Simulation summary

rev-vdW-DF2 predicts that Ga in place of one Sc atom 2.6 Å below the Al/Sc-terminated Al3Sc(111) surface (remark: this method missed its lab check on pure metals) has an E_subst for Ga replacing Sc, with μ(Ga) = E(GaH3, gas) − (3/2)E(H2, gas) and μ(Sc) = E(solid Sc) per atom of 0.76 eV and a solute segregation energy (zero at the corresponding site 4.9 Å deep, negative where this site is more stable) of -0.51 eV. harmonic transition-state theory on RPBE//rev-vdW-DF2 predicts that the elementary step Ti(NH)Br* → TiNBr* + H* at the N/Ti-terminated (100) surface of TiN (remark: the barrier may be too low, as DFT didn't follow the whole path) has a log10 kf(200 °C) in s⁻¹ of 3.1, a log10 kf(300 °C) in s⁻¹ of 4.8, a log10 kf(400 °C) in s⁻¹ of 5.9 and a log10 of the backward rate constant in site⁻¹ s⁻¹ at 300 °C and unit coverages of 11.5. r2SCAN predicts that an O atom (bonded to 2 In, 1 Ga and 1 Zn; 3.55 Å from the defect) at interstitial H (charge -1; as a hydroxyl; nearest metals Ga at 2.4 Å, Zn at 2.6 Å, Ga at 2.6 Å, In at 2.7 Å and In at 2.9 Å) in non-crystalline InGaZnO4 formed by cooling at 3 kelvin per picosecond (remark: not checked against measurements; a learned potential made the glass; metals trap two of the electrons, and in HSE06 such forms are almost never as stable as charge +1; includes a lasting rearrangement of the glass; without the cell's charged background, about 0.2 eV higher per unit of positive charge; with the core hole its sign may differ) has an initial-state chemical shift of the O 1s binding energy from its mean in the defect-free film of -0.29 eV and a defect-induced initial-state shift in the O 1s binding energy of the same atom of -0.21 eV. PW6B95-D3(BJ)//ωB97X-D3(BJ) gives the gas-phase formation of Sn(CH3O)Cl and HCl from SnCl2 and CH3OH by protonolysis a reaction enthalpy ΔHr (298 K) of 52.9 kJ/mol. optB88-vdW//r²SCAN+rVV10 gives the reaction O-H* + HfCp2Me2 → O-Hf(C5H5)2Me* + CH4 (HfCp2Me2 = bis(cyclopentadienyl)dimethylhafnium) on monoclinic ZrO2(-111), hydroxylated (4.5 bridging OH per nm²) (1.33 nm² cell) (remark: not checked against measurements) a reaction energy before product desorption, relative to the separated reactants of -2.76 eV, an energy of the separated products relative to the separated reactants of -2.68 eV and a desorption energy of the gaseous by-product of 0.08 eV. PBEsol predicts that a lone Ag adatom on a single pseudomorphic Ag layer supported on Pt(111) (remark: the added element's arrangement is assumed) has a shortest distance to an Ag atom at the transition state of the lowest-barrier hop of 2.64 angstrom, a transition-state height above the clean surface's topmost atom, for the lowest-barrier hop of 2.14 angstrom, an atoms-in-molecules (AIM) charge at the saddle point of the minimum-barrier hop of 0.07 e and an absolute Hirshfeld spin moment of the adatom at the saddle point of the easiest hop of 0.00 μ_B. a collision-limit estimate on CCSD(T)//PBE0-D3(BJ) predicts that the gas-phase reaction WO2(OEt)2 → WO2(OEt) + OEt (remark: not checked against measurements) has an upper-bound log10 k(p→∞) at 200 °C, with k in s⁻¹ of -29.7, an upper-bound log10 k(p→∞) at 300 °C, with k in s⁻¹ of -21.0 and an upper-bound log10 k(p→∞) at 400 °C, with k in s⁻¹ of -14.9. r²SCAN with HSE06 band edges predicts that a Ti-on-Sc substitution in scandium aluminum nitride (ScAl7N8) in #8 (an ordered alloy) (remark: this method missed its lab check) has a most positive stable charge state of 1 e and a q_min (lowest stable charge state) of -1 e. optB88-vdW//rev-vdW-DF2 predicts that the elementary step Si2H6* → SiH3SiH2* + H* on F-covered Mo(110) with 10.7 preadsorbed F atoms per nm² (1.12 nm² cell) (remark: the same calculation in rev-vdW-DF2 missed its lab check on clean surfaces' barriers; the layer rearranges into a higher form than its reference, and a lower one may exist; an adsorbed state may be short-lived; it may split as it lands; the layer has a lower arrangement that the search missed) has an activation barrier relative to the adsorbed reactant of 0.10 eV. rev-vdW-DF2 predicts that the reaction SiN* → N* + Si* on Ru(10-15) (remark: this method missed its lab check) has an activation barrier relative to the adsorbed reactant of 0.77 eV. r²SCAN+rVV10 on rescaled r²SCAN geometries gives H trapped at a vacancy of N in ZrN in Fm-3m (H next to 6 Zr, including the vacancy's formation, H taken from H2 gas, removed N referred to the pure element) (remark: not checked against measurements) a heat of solution without zero-point correction of 3.04 eV and an impurity solution energy after r2SCAN zero-point correction of 3.06 eV. rev-vdW-DF2//r²SCAN+rVV10 predicts that the reaction O-H* + Ru(chd)(CO)3 → O-Ru(CO)3(chd·H)* (Ru(chd)(CO)3 = tricarbonyl(1,3-cyclohexadiene)ruthenium) at a full inhibitor layer of acetic acid (bound by AcOH + OH* → C2H3O2* + H2O; 3.4 per nm²) on amorphous SiO2 with 4.1 OH/nm² (1.45 nm² cell) (remark: not checked against measurements; one patch of a glass that a learned potential made; the slab has a lower form) has an ETS relative to the separated reactants of 2.52 eV, a transition-state energy relative to the adsorbed state of 3.15 eV, a ΔETS = ETS(with inhibitor) − ETS(without inhibitor), best site on each surface of 2.56 eV and a reaction energy before product desorption, relative to the separated reactants of 1.44 eV. DD-r²SCAN gives interstitial Ag in monoclinic HfO2 in P21/c (net spin 1 μB at charge +2 and 0 μB at charge +1) (remark: the host also self-traps holes; such values missed their lab check) a vertical emission energy for radiative hole capture at charge state +1 of 0.48 eV and a vertical valence-band-to-defect transition energy, initial charge +2 of 3.47 eV. r2SCAN gives P at the Σ9 (221)[1-10] symmetric tilt grain boundary in fcc Cu (substituting on the most open Cu site, one solute atom per 0.77 nm²) (remark: this method missed its lab check) an energy of the segregated solute minus that of the solute on a substitutional site in bulk Cu of -0.35 eV. r²SCAN + transition-state theory predicts that oxygen vacancy in amorphous In–Zn–O (In:Zn = 1:1) (162-atom sample no. 1) (remark: a learned potential made the glass; not checked against measurements; corrected for the glass's own relaxation) has an Arrhenius activation energy of the defect diffusivity (q = +2, 100–400 °C) of 0.97 eV and an Arrhenius pre-exponential of the diffusivity as log10(D0 in cm²/s), q = +2, T = 100–400 °C of -2.2. HSE06 gives Cl on Se's site beside Cl on Se's site in the same plane in free-standing monolayer 2H-WSe2 (remark: not checked against measurements) a pair binding energy (neutral defects, positive means attraction) of 0.34 eV. r²SCAN+rVV10 gives ferroelectric Pca21-phase HfO2 with uncompensated V_O (1.56% of O sites) ((001) film at +2% biaxial strain, Hf32O63 cell, single domain, axis 1 the long one and 3 along the polarization as counted from fluorite) (remark: not checked against measurements) a C44 of 93 GPa, a C55 of 82 GPa and a C66 of 119 GPa. RPBE//rev-vdW-DF2 gives *Ta(NH)Br → *Ta(HBr)N on ε-TaN(10-11) (N-terminated) (remark: this method puts whole depositions too far uphill) a ΔE of reaction with adsorbates at infinite separation of 2.49 eV. ωB97M(2)//PBE0-D3(BJ) predicts that the gas-phase reaction ZrCp2Et2 → ZrCp2HEt + C2H4 (remark: not checked against measurements) has a ΔrH(298 K) of 97.1 kJ/mol. transition-state theory on r²SCAN+rVV10 predicts that the reaction Hf(NMe2)4 → Hf(NMe2)3* + NMe2* (Hf(NMe2)4 = tetrakis(dimethylamido)hafnium) at a full inhibitor layer of methanethiol (bound by MeSH → CH3S* + ½ H2; 8.1 per nm²), less one molecule per cell, on clean W(110) surface (1.48 nm² cell, gas at 10 Pa) (remark: not checked against measurements; a higher saddle may lie on the way; an unconfirmed saddle; the inhibitors move aside, over an unknown barrier; the reference layer relaxed to a lower form; with estimated vibrations) has a log10 of the prefactor of the reaction from the adsorbed state in s⁻¹ at 250 °C of 8.2 and a log k (base 10, k in s⁻¹) for the surface reaction from the adsorbed state at 250 °C of -24.0. ωB97M-V/C-PCM//B3LYP-D4 predicts that the cleavage of the Si–O bond in Si(OH)3-OH by aqueous HF2⁻ (no further explicit waters, etchant at 1 mol/L, associative path) (remark: this method missed its lab check; with so few waters the separated reactants lie too high, so the etchant seems too reactive) has a maximum Gibbs energy rise from the reactants or any minimum to a later transition state at 25 °C of 38.9 kJ/mol and a log10 of the pseudo-first-order Eyring rate constant per bond in s⁻¹ at 25 °C and 1 mol/L etchant of 6.0. rev-vdW-DF2 predicts that K adatom defect on a suspended 1T-SnS2 monolayer has a stable charge state at midgap Fermi level of 1 e. PBE0-D3(BJ) gives gaseous CoCl2 (10 Pa in 100 Pa of N2) (remark: not checked against measurements; a ground state's spin is unsure) a base-10 logarithm of the equilibrium fraction of formula units that are monomeric at 100 °C of -3.4, a base-10 logarithm of the equilibrium fraction of formula units that are monomeric at 200 °C of -1.5, a base-10 logarithm of the equilibrium fraction of formula units that are monomeric at 300 °C of -0.3 and a base-10 logarithm of the equilibrium fraction of formula units that are monomeric at 400 °C of 0.0. r²SCAN-D4//PBE0-D3(BJ) predicts that the gas-phase reaction Pt(MeCp)Me3 + HF → PtMe3F + MeCpH (remark: not checked against measurements; the saddle lies below the separated products; the barrier from the reactants' complex may be much higher) has an enthalpy of activation at 298 K (one step, relative to separated reactants) of 24.8 kJ/mol.